r2SCAN gives GeSi9 in R3m a calculated bandgap energy of 0.8 eV.